First-principles data

* Si(100)-(2×1), with one H on each dimer atom, after replacing 6.8 H per nm² by Cl, 1.18 nm² cell: r2SCAN+rVV10 (remark: this method missed its lab check on level shifts) VBM position of the slab on the absolute vacuum scale -6.19 eV, slab EC relative to the vacuum level -4.91 eV
* α-cristobalite SiO2(101) with 4.9 single silanols per nm², etch step (*O)SiF3 + CHF3(g) → *OCHF2 + SiF4(g) (CHF3 breaking the last Si-O back bond; once the site has reacted with 2 HF), 1.63 nm² cell: r2SCAN+rVV10 highest occupied energy level of the slab relative to vacuum after the reaction step and removal of any gaseous product -8.16 eV, lowest unoccupied energy level of the slab relative to vacuum after the reaction step and removal of any gaseous product -1.49 eV, dipole moment change Δμz per cell (z pointing out of the surface, after minus before the step, any volatile product removed) 0.07 e Å
* amorphous Si3N4 with surface densities of 4.3 NH2 and 4.3 NH per nm², inhibitor layer of butanethiol (bound by BuSH + NH2* → C4H9S* + NH3), 1.16 nm² supercell, coverage of 0.9 molecules/nm²: r2SCAN+rVV10 (remark: one patch of a glass that a learned potential made; the slab has a lower form; this layer may not form) highest occupied Kohn-Sham eigenvalue of the slab, measured from the vacuum level -4.83 eV, lowest unoccupied eigenvalue of the slab, aligned to the vacuum level -0.84 eV